crystal & symmetry & system & method & result \\
\hline
TiWS2Te2 & P3m1 & - & r2SCAN+D3(BJ) & volumetric mass density 6.877 g/cm^3; mean NN distance 2.530 Å; lattice parameter along the a axis 3.428 Å; c lattice constant 13.08 Å; mean distance d$_{avg}$ of the 6 nearest atoms from the W site 2.584 Å \\
CdPbSeTe & #156 & on the lattice of CdHgSeTe & HSE06+D3(BJ) & calculated band gap E$_g$ 0.80 eV \\
In$_6$P$_5$As & #8 & - & DFT-PBEsol & E$_f$ -0.20 eV atom⁻¹ \\
SnPbCd$_2$Zn$_4$Te$_8$ & #6 & +2.4% biaxial strain in the (010) plane, other dimensions held & DFT (r2SCAN) & mean NN distance 2.750 Å; smallest first-neighbour distance of tellurium 2.655 Å; maximum first-shell bond length around tellurium 3.031 Å \\